[DFT (r2SCAN)] tetragonal PtCdSb3 [I4mm], two-dimensional crystal, 3-layer-thick film (remark: doubtful): work function = 4.50 eV
[PET-OMat-S (machine-learned potential)] Ti3NbAl2C2 [P3m1], neutral Ti vacancy (site 2 of 3), 32-atom cell, from the pure elements: defect formation energy = 5.10 eV
[DFT (LDA)] PtNi2, (110)-oriented film, ≈8-Å-thick layer, film plane {100} in the underlying cubic frame, outermost Pt exchanged for Fe: density of states within about 0.2 eV of the Fermi level = 1.200 states/eV per atom, spin polarisation near the Fermi level = -58.65 %, largest spin moment on one atom = 3.002 μB
[DFT (LDA)] trigonal NbWS3Se [P3m1] (remark: doubtful): density of states within about 0.4 eV of the Fermi level = 0.379 states/eV per atom